formula  system  theory  remark  mean length of the stretching bonds [Å]
a-SiO2 with 4.1 surface OH sites per nm²  band of the Mo-Cl stretch of Cl bonded to Mo (mixed with the skeletal bend at Si bonded to four O; skeletal bend at Mo bonded to four Cl and two O; 2 modes per cell) at the reacting site before the step O-H* + O-MoCl4* → (O)2MoCl3* + HCl (earlier: MoCl5 binds at O-H and loses Cl as HCl), simulation cell of 1.5 nm²  PBEsol  one small patch, and a learned potential made the glass  2.234
Si(100)-(2×1), with one NH2 and one H on each dimer, and every NH2 on the same side of the row  band of the antisymmetric N-H stretch of NH2 bonded to Si (2 modes per cell) at the reacting site after the step N-H* + HfCl4 → N-HfCl3* + HCl, 1.2 nm² cell  rev-vdW-DF2  the product may have lower forms  1.022